Simulation summary

| Crystal | Case | Method | Remark | Average bond length around Zn [Å] | Zn off-centering distance [Å] | avg. NN bond length of the replaced host atom (undoped) [Å] |
|---|---|---|---|---|---|---|
| SiGe (F-43m) with Zn replacing 3.12% of the Si atoms (7.3×10²⁰ cm⁻³) | ordered alloy at its undoped r2SCAN lattice constants, regularly spaced neutral dopants with local -43m symmetry | DFT (r2SCAN) | not checked against measurements | 2.405 | 0.00 | 2.402 |